Calculated properties

- gaseous InMe2(SiMe3), name: dimethyl(trimethylsilyl)indium: binary-encounter-Bethe (BEB) theory on G0W0 levels//ωB97X-D3(BJ) (remark: not checked against measurements) total electron-impact ionization cross section at 70 eV 25.1 Å², total electron-impact ionization cross section at 100 eV 24.0 Å², total electron-impact ionization cross section at 200 eV 18.8 Å², total electron-impact ionization cross section at 500 eV 10.9 Å², total electron-impact ionization cross section at 1000 eV 6.63 Å²
- 4H-carborundum in P6_3mc, Mg–Ti complex (Mg(Si)–Ti(Si)), Si_k–Si_k site pair, M(q = 0) = 2 μ_B, M(q = -1) = 1 μ_B: r²SCAN (remark: the spin is unsure) mass-weighted displacement ΔQ between the charge states (0/-1) 0.59 amu^½ Å, largest displacement of an atom between the charge states (0/-1) 0.04 Å